Crystal	System	Method	Remark	0 K thermochemical limit for the reaction [eV]
the gas-phase dissociative ionization e⁻ + VPhCl3 → VPhCl2⁺ (rearranged) + Cl + 2 e⁻	-	B2GP-PLYP-D3(BJ)//ωB97X-D3(BJ)	not checked against measurements	11.28
the gas-phase dissociative ionization e⁻ + CoCp(NMe3) → Co(NMe3)⁺ + Cp + 2 e⁻	-	ωB97M-V//ωB97X-D3(BJ)	not checked against measurements	9.13
the gas-phase dissociative ionization e⁻ + NiCl2(tmeda) → NiCl(tmeda) + Cl⁺ + 2 e⁻	tmeda: tetramethylethylenediamine	PBE0-D3(BJ)//ωB97X-D3(BJ)	not checked against measurements; the double hybrid and the other functionals disagree	16.67
gas-phase dissociative ionization e⁻ + MnCp(CO)(PH3) → MnCp(CO) + PH3⁺ + 2 e⁻	-	PBE0-D3(BJ)//ωB97X-D3(BJ)	not checked against measurements; a ground state's spin is unsure	10.32
the gas-phase dissociative electron attachment e⁻ + Pt(MeCp)HMe2 → Pt(MeCp)Me2 + H⁻	-	ωB97M-V//ωB97X-D3(BJ)	not checked against measurements	2.09
gas-phase dissociative ionization e⁻ + MgH(NEt2) → Mg(NEt2) + H⁺ + 2 e⁻	-	PBE0-D3(BJ)//ωB97X-D3(BJ)	not checked against measurements	16.47
gas-phase ion-pair formation e⁻ + Hf(OMe)4(OMe2) → Hf(OMe)4⁻ + Me2O⁺ + e⁻	-	ωB97M-V//ωB97X-D3(BJ)	not checked against measurements	11.01
gas-phase dissociative electron attachment e⁻ + BH(tBu)2 → B(tBu)2 + H⁻	-	PBE0-D3(BJ)//ωB97X-D3(BJ)	not checked against measurements	3.61
gas-phase dissociative ionization e⁻ + BMe2(CH2SiMe3) → BMe2 + CH2SiMe3⁺ (rearranged) + 2 e⁻	-	B2GP-PLYP-D3(BJ)//ωB97X-D3(BJ)	not checked against measurements	10.89
gas-phase dissociative ionization e⁻ + Pd(NH2)(acac) → Pd(acac) + NH2⁺ + 2 e⁻	acac: acetylacetonato	PBE0-D3(BJ)//ωB97X-D3(BJ)	not checked against measurements	13.24
gas-phase dissociative electron attachment e⁻ + CrO2Et2 → Cr(O)Et2⁻ + O	-	ωB97M-V//ωB97X-D3(BJ)	not checked against measurements; unsure, as CCSD(T) disagrees; the double hybrid and the other functionals disagree	3.16
gas-phase ion-pair formation e⁻ + SiF3(NEt2) → SiF3⁻ + NEt2⁺ (rearranged) + e⁻	-	CCSD(T)//ωB97X-D3(BJ)	not checked against measurements	7.32
gas-phase ion-pair formation e⁻ + RuCpH(CO) → RuH(CO)⁺ + Cp⁻ + e⁻	-	CCSD(T)//ωB97X-D3(BJ)	not checked against measurements; some of this molecule's thresholds have a large triples correction	10.26
the gas-phase dissociative ionization e⁻ + GaMe3(py) → GaMe3 + pyridine⁺ + 2 e⁻	py: pyridine	PBE0-D3(BJ)//ωB97X-D3(BJ)	not checked against measurements	9.71
the gas-phase dissociative ionization e⁻ + TeMe(NHtBu) → Te(NHtBu) + CH3⁺ + 2 e⁻	-	PBE0-D3(BJ)//ωB97X-D3(BJ)	not checked against measurements	12.10
gas-phase dissociative ionization e⁻ + Ti(vinyl)(NMe2)3 → Ti(NMe2)3 + C2H3⁺ + 2 e⁻	-	ωB97M-V//ωB97X-D3(BJ)	not checked against measurements	11.54
the gas-phase dissociative electron attachment e⁻ + Ti(NCO)(NMe2)3 → Ti(NCO)(NMe2)2 + NMe2⁻	-	r²SCAN-D4//ωB97X-D3(BJ)	not checked against measurements	2.98
gas-phase dissociative electron attachment e⁻ + AsMe2(SiMe3) → AsMe2 + SiMe3⁻	-	PBE0-D3(BJ)//ωB97X-D3(BJ)	not checked against measurements	2.06
gas-phase dissociative electron attachment e⁻ + SbH2(OtBu) → SbH(OtBu)⁻ + H	-	ωB97M-V//ωB97X-D3(BJ)	not checked against measurements	1.43
gas-phase dissociative ionization e⁻ + MgCp(CF3) → MgCp⁺ + CF3 + 2 e⁻	-	PBE0-D3(BJ)//ωB97X-D3(BJ)	not checked against measurements	9.37
gas-phase ion-pair formation e⁻ + C2F5CH=CH2 → CF3CF2CHCH⁺ (rearranged) + H⁻ + e⁻	parent molecule: 3,3,4,4,4-pentafluoro-1-butene	CCSD(T)//ωB97X-D3(BJ)	not checked against measurements	12.59
gas-phase dissociative electron attachment e⁻ + P(NEtMe)2(OH) → P(NEtMe)(OH)⁻ + NEtMe	-	PBE0-D3(BJ)//ωB97X-D3(BJ)	not checked against measurements	2.45
the gas-phase dissociative electron attachment e⁻ + W(CO)5(NMe3) → W(CO)5⁻ + NMe3	-	r²SCAN-D4//ωB97X-D3(BJ)	not checked against measurements	-0.83
dissociative electron attachment to gas-phase Co(SiH3)(CO)3 forming SiH3⁻ and Co(CO)3	-	CCSD(T)//ωB97X-D3(BJ)	not checked against measurements; some of this molecule's thresholds have a large triples correction; spin-contaminated	1.32
gas-phase dissociative ionization e⁻ + Zr(SiMe3)(OMe)3 → Zr(OMe)3 + SiMe3⁺ + 2 e⁻	-	ωB97M-V//ωB97X-D3(BJ)	not checked against measurements	8.62
gas-phase dissociative ionization e⁻ + PtCl2(PMe3) → PtCl(PMe3) + Cl⁺ + 2 e⁻	-	PBE0-D3(BJ)//ωB97X-D3(BJ)	not checked against measurements; includes a large, rough spin-orbit shift	16.44
gas-phase ion-pair formation e⁻ + Sc(tBu)Cl2 → Sc(tBu)Cl⁺ + Cl⁻ + e⁻	-	ωB97M-V//ωB97X-D3(BJ)	not checked against measurements	7.53
gas-phase ion-pair formation e⁻ + BMe3(OMe2) → BMe2(OMe2)⁺ + CH3⁻ + e⁻	-	r²SCAN-D4//ωB97X-D3(BJ)	not checked against measurements	8.32
gas-phase dissociative electron attachment e⁻ + RuH(iPr-amd)(CO)2 → RuH(iPr-amd)(CO)⁻ + CO	iPr-amd: N,N'-diisopropylacetamidinato	PBE0-D3(BJ)//ωB97X-D3(BJ)	not checked against measurements	0.98
electron-attachment-induced CO loss from gas-phase Cr(CO)4(PH3) giving Cr(CO)3(PH3)⁻	-	ωB97M-V//ωB97X-D3(BJ)	not checked against measurements; the double hybrid and the other functionals disagree	0.51
gas-phase dissociative electron attachment e⁻ + Si(OH)(OEt)2 → Si(OEt)2 + OH⁻	-	CCSD(T)//ωB97X-D3(BJ)	not checked against measurements	1.57
gas-phase dissociative ionization e⁻ + Hf(iPr)(NMe2)3 → Hf(iPr)(NMe2)2 + NMe2⁺ (rearranged) + 2 e⁻	-	r²SCAN-D4//ωB97X-D3(BJ)	not checked against measurements	9.98